Computed values

Compound  Symmetry  Case  Method  Result
GdV0.5Fe0.5O3  Pnma  randomly mixed alloy  r2SCAN+U  site-averaged size of the atomic-sphere spin moment on gadolinium 6.85 Bohr magnetons; site-averaged size of the atomic-sphere spin moment on iron 3.93 Bohr magnetons; site-averaged size of the atomic-sphere spin moment on vanadium 1.44 Bohr magnetons
ZnV1.5Rh0.5O4  I41/a  randomly mixed alloy  r2SCAN+U  site-averaged size of the atomic-sphere spin moment on vanadium 1.51 Bohr magnetons
Ga1.917Ag0.083O3  C2/m  random alloy  r2SCAN  site-averaged size of the atomic-sphere spin moment on silver 0.79 Bohr magnetons
Fe0.75Rh0.25Ga3  P42/mnm  randomly mixed alloy  r2SCAN  site-averaged size of the atomic-sphere spin moment on iron 0.82 Bohr magnetons; site-averaged size of the atomic-sphere spin moment on rhodium 0.06 Bohr magnetons
Zr2Co0.5Ir0.5  I4/mcm  random alloy  r2SCAN  site-averaged size of the atomic-sphere spin moment on cobalt 0.89 Bohr magnetons
Lu0.125Gd0.875TaO4  P2/c  random alloy  r2SCAN  site-averaged size of the atomic-sphere spin moment on gadolinium 6.87 Bohr magnetons
Mg0.938Mn0.062Te  P63mc  random alloy  r2SCAN+rVV10  site-averaged size of the atomic-sphere spin moment on manganese 4.41 Bohr magnetons
Al0.5Pd0.5F3  R-3c  randomly mixed alloy  r2SCAN  site-averaged size of the atomic-sphere spin moment on palladium 0.65 Bohr magnetons
Ti0.5Fe0.5B  Pnma  randomly mixed alloy  r2SCAN  site-averaged size of the atomic-sphere spin moment on titanium 0.08 Bohr magnetons; site-averaged size of the atomic-sphere spin moment on iron 2.20 Bohr magnetons
Co21Ga1.5Hf0.5B6  Fm-3m  random alloy  r2SCAN  site-averaged size of the atomic-sphere spin moment on cobalt 1.37 Bohr magnetons; site-averaged size of the atomic-sphere spin moment on hafnium 0.16 Bohr magnetons; site-averaged size of the atomic-sphere spin moment on boron 0.09 Bohr magnetons
Ga0.75Fe0.25N  F-43m  randomly mixed alloy  r2SCAN  site-averaged size of the atomic-sphere spin moment on iron 3.45 Bohr magnetons; site-averaged size of the atomic-sphere spin moment on nitrogen 0.08 Bohr magnetons
BaCr0.75Co0.25P2O7  P-1  randomly mixed alloy  r2SCAN+U  site-averaged size of the atomic-sphere spin moment on cobalt 2.60 Bohr magnetons; site-averaged size of the atomic-sphere spin moment on chromium 3.12 Bohr magnetons
ZnV0.75Al1.25O4  I41/amd  random alloy  r2SCAN+U  site-averaged size of the atomic-sphere spin moment on vanadium 1.51 Bohr magnetons
BiFe0.125Al0.875O3  R3c  randomly mixed alloy  r2SCAN+U  site-averaged size of the atomic-sphere spin moment on iron 3.93 Bohr magnetons
Mn3Ni0.5Cu0.5N  Pm-3m  randomly mixed alloy  r2SCAN  site-averaged size of the atomic-sphere spin moment on manganese 3.05 Bohr magnetons; site-averaged size of the atomic-sphere spin moment on nickel 0.54 Bohr magnetons
YTi0.375V0.625O3  Pnma  random alloy  r2SCAN+U  site-averaged size of the atomic-sphere spin moment on titanium 0.13 Bohr magnetons; site-averaged size of the atomic-sphere spin moment on vanadium 1.84 Bohr magnetons